Q: What does r²SCAN+rVV10//rev-vdW-DF2 give for Al(CH3)2Cl adsorbed on Al-terminated RuAl(100) precovered with 1.9 dmbd per nm² (1.61 nm² cell, dmbd: 2,3-dimethylbutadiene) (remark: the same calculation in rev-vdW-DF2 missed its lab check on clean surfaces; the clean surface's cell may differ in width)?
A: The change in adsorbate binding energy from the clean surface (positive = weakened, negative = strengthened) is 0.14 eV.

Task: estimate the rev-vdW-DF2 result for Ru(Me-amd)2(CO)2 adsorbed on Ru(10-15) precovered with 1.8 Me-amd per nm² (1.69 nm² cell, Me-amd: N,N'-dimethylacetamidinate) (remark: this method missed its lab check on clean surfaces; an adsorbed state may be short-lived; it binds differently on the clean surface).
Answer: change in adsorbate binding energy from the clean surface (positive = weakened, negative = strengthened) 1.65 eV

Task: estimate the rev-vdW-DF2 result for AlH3(N(CH3)3) adsorbed on Al-terminated θ-CuAl2(001) precovered with 0.5 iPr-amd per nm² (1.83 nm² cell, iPr-amd: N,N'-diisopropylacetamidinate) (remark: this method missed its lab check on clean surfaces; the clean surface's cell may differ in width).
Answer: change in adsorbate binding energy from the clean surface (positive = weakened, negative = strengthened) 0.09 eV

Task: estimate the optB88-vdW//rev-vdW-DF2 result for the AlI3/IrAl(110) adsorption system (Al/Ir-terminated, 2.9 PF3/nm² preadsorbed) (1.02 nm² of surface per periodic cell) (remark: the same calculation in rev-vdW-DF2 missed its lab check on clean surfaces; an adsorbed state may be short-lived; it may split as it lands).
Answer: change in adsorbate binding energy from the clean surface (positive = weakened, negative = strengthened) 0.48 eV

Q: What does r²SCAN+rVV10//rev-vdW-DF2 give for ScCp2Cl adsorbed on Al/Sc-terminated Al3Sc(111) precovered with 6.9 CH3 per nm² (2.03 nm² of surface per periodic cell) (remark: the same calculation in rev-vdW-DF2 missed its lab check on clean surfaces; it binds differently on the clean surface)?
A: The change in adsorbate binding energy from the clean surface (positive = weakened, negative = strengthened) is 0.57 eV.

Q: What does RPBE//rev-vdW-DF2 give for SiH2Cl2 adsorbed on the Ni/Si-terminated (111) surface of NiSi precovered with 1.3 iPr-amd per nm² (1.54 nm² cell, iPr-amd: N,N'-diisopropylacetamidinate) (remark: the same calculation in rev-vdW-DF2 missed its lab check on clean surfaces; the clean surface's cell may differ in width)?
A: The change in adsorbate binding energy from the clean surface (positive = weakened, negative = strengthened) is 0.10 eV.

Task: estimate the RPBE//rev-vdW-DF2 result for HF adsorbed on Ru/Si-terminated CsCl-type RuSi(110) precovered with 14.4 F per nm² (0.97 nm² cell) (remark: the same calculation in rev-vdW-DF2 missed its lab check on clean surfaces; the surface itself rearranges; the layer rearranges into a lower form than its reference; an adsorbed state may be short-lived; the layer has a lower arrangement that the search missed; the search may have missed a lower arrangement of the layer; may include a further rebuilding of the surface; the layer is metastable; it binds differently on the clean surface).
Answer: change in adsorbate binding energy from the clean surface (positive = weakened, negative = strengthened) 0.33 eV

Task: estimate the rev-vdW-DF2 result for SiH(CH3)3 on Cl/Ir(111) at an Cl precoverage of 7.8 atoms/nm² (1.03 nm² of surface per periodic cell) (remark: this method missed its lab check on clean surfaces; it may split as it lands; the search may have missed a lower arrangement of the layer).
Answer: change in adsorbate binding energy from the clean surface (positive = weakened, negative = strengthened) 0.13 eV

Task: estimate the optB88-vdW//rev-vdW-DF2 result for SiHCl3 adsorbed on Si-terminated C54-TiSi2(111) precovered with 3.9 (Cp) per nm² (1.82 nm² of surface per periodic cell) (remark: the same calculation in rev-vdW-DF2 missed its lab check on clean surfaces; a pose with a barely broken bond is lower; an adsorbed state may be short-lived; the layer has a lower arrangement that the search missed; the clean surface's cell may differ in width).
Answer: change in adsorbate binding energy from the clean surface (positive = weakened, negative = strengthened) -0.06 eV

Task: estimate the r²SCAN+rVV10//rev-vdW-DF2 result for Si2H6 on amidinate-precovered (1.3 iPr-amd nm⁻²) Si-terminated CoSi2(111) (1.49 nm² cell, iPr-amd: N,N'-diisopropylacetamidinate) (remark: the same calculation in rev-vdW-DF2 missed its lab check on clean surfaces; the clean surface's cell may differ in width).
Answer: change in adsorbate binding energy from the clean surface (positive = weakened, negative = strengthened) 0.03 eV

Q: What does optB88-vdW//rev-vdW-DF2 give for Si2H6 adsorbed on Co/Si-terminated CoSi(100) precovered with 4.3 PF3 per nm² (1.17 nm² cell) (remark: the same calculation in rev-vdW-DF2 missed its lab check on clean surfaces; an adsorbed state may be short-lived; it may split as it lands)?
A: The change in adsorbate binding energy from the clean surface (positive = weakened, negative = strengthened) is 0.88 eV.

Task: estimate the r²SCAN+rVV10//rev-vdW-DF2 result for SiHI3 adsorbed on Ni-terminated δ-Ni2Si(100) (axes b < a < c) precovered with 2.9 PF3 per nm² (1.05 nm² cell) (remark: the same calculation in rev-vdW-DF2 missed its lab check on clean surfaces; the layer rearranges into a higher form than its reference, and a lower one may exist; an adsorbate has partly split; an adsorbed state may be short-lived; it may split as it lands).
Answer: change in adsorbate binding energy from the clean surface (positive = weakened, negative = strengthened) 0.05 eV

Task: estimate the rev-vdW-DF2 result for COOH adsorbed on the (211) face of rhodium after preadsorption of 1.7 C5H4CH3 groups per nm² (1.78 nm² of surface per periodic cell) (remark: this method missed its lab check on clean surfaces; the layer has a lower arrangement that the search missed; the clean surface's cell may differ in width).
Answer: change in adsorbate binding energy from the clean surface (positive = weakened, negative = strengthened) -0.15 eV

Task: estimate the rev-vdW-DF2 result for Mo(CH2CHCH2)Cp(CO)2 adsorbed on Mo(321) precovered with 10.8 NH per nm² (1.67 nm² of surface per periodic cell) (remark: this method missed its lab check on clean surfaces; an adsorbed state may be short-lived; it may split as it lands; an adsorbate's ring lies on the surface, and has nearly left its metal; it binds differently on the clean surface).
Answer: change in adsorbate binding energy from the clean surface (positive = weakened, negative = strengthened) 5.01 eV

Task: estimate the r²SCAN+rVV10//rev-vdW-DF2 result for SiH2I2 adsorbed on Si-terminated Mo3Si(110) precovered with 3.0 CO per nm² (1.35 nm² cell) (remark: the same calculation in rev-vdW-DF2 missed its lab check on clean surfaces; it may split as it lands; an adsorbed state may be short-lived).
Answer: change in adsorbate binding energy from the clean surface (positive = weakened, negative = strengthened) 0.08 eV

Q: What does rev-vdW-DF2 give for Co(acac)2 adsorbed on Al/Co-terminated CoAl(110) precovered with 4.4 C2H5 per nm² (1.6 nm² cell, acac: acetylacetonate) (remark: this method missed its lab check on clean surfaces; the program warned about an electronic state; it binds differently on the clean surface)?
A: The change in adsorbate binding energy from the clean surface (positive = weakened, negative = strengthened) is 2.31 eV.

Task: estimate the r²SCAN+rVV10//rev-vdW-DF2 result for NbBr5 adsorbed on Si-terminated NbSi2(10-12) precovered with 6.5 Br per nm² (1.53 nm² cell) (remark: the same calculation in rev-vdW-DF2 missed its lab check on clean surfaces; the surface itself rearranges; an adsorbed state may be short-lived; it may split as it lands; it binds differently on the clean surface).
Answer: change in adsorbate binding energy from the clean surface (positive = weakened, negative = strengthened) 2.37 eV

Q: What does rev-vdW-DF2 give for Ti(CH3)Cl3 adsorbed on Al-terminated γ-TiAl(110) precovered with 17.5 Al per nm² (1.37 nm² cell) (remark: this method missed its lab check on clean surfaces; it binds differently on the clean surface)?
A: The change in adsorbate binding energy from the clean surface (positive = weakened, negative = strengthened) is 1.90 eV.

Task: estimate the rev-vdW-DF2 result for MoH2Cp2 adsorbed on Si-terminated tetragonal MoSi2(112) precovered with 4.8 I per nm² (1.65 nm² of surface per periodic cell) (remark: this method missed its lab check on clean surfaces; the surface itself rearranges; the layer rearranges into a higher form than its reference, and a lower one may exist; an adsorbed state may be short-lived).
Answer: change in adsorbate binding energy from the clean surface (positive = weakened, negative = strengthened) 0.49 eV

Q: What does optB88-vdW//rev-vdW-DF2 give for NiCp(NO) adsorbed on Al/Ni-terminated NiAl(110) precovered with 12.8 Al per nm² (0.94 nm² of surface per periodic cell) (remark: the same calculation in rev-vdW-DF2 missed its lab check on clean surfaces; the surface itself rearranges; it binds differently on the clean surface)?
A: The change in adsorbate binding energy from the clean surface (positive = weakened, negative = strengthened) is -1.34 eV.

Q: What does r²SCAN+rVV10//rev-vdW-DF2 give for the RhCl3/RhAl(110) adsorption system (Al/Rh-terminated, 7.9 CH3/nm² preadsorbed) (1.01 nm² of surface per periodic cell) (remark: the same calculation in rev-vdW-DF2 missed its lab check on clean surfaces; an adsorbed state may be short-lived; it may split as it lands)?
A: The change in adsorbate binding energy from the clean surface (positive = weakened, negative = strengthened) is 2.36 eV.

Task: estimate the RPBE//rev-vdW-DF2 result for CH2 on silicon-terminated tetragonal WSi2(112) with a pre-existing CH3 coverage of 4.8 per nm² (1.24 nm² of surface per periodic cell) (remark: the same calculation in rev-vdW-DF2 missed its lab check on clean surfaces; the surface itself rearranges).
Answer: change in adsorbate binding energy from the clean surface (positive = weakened, negative = strengthened) 0.62 eV

Task: estimate the rev-vdW-DF2 result for RhCl3 adsorbed on Si-terminated MnP-type RhSi(011) (axes b < a < c) precovered with 7.6 Cl per nm² (1.58 nm² of surface per periodic cell) (remark: this method missed its lab check on clean surfaces; the layer rearranges into a higher form than its reference, and a lower one may exist; an adsorbed state may be short-lived; it may split as it lands).
Answer: change in adsorbate binding energy from the clean surface (positive = weakened, negative = strengthened) 2.08 eV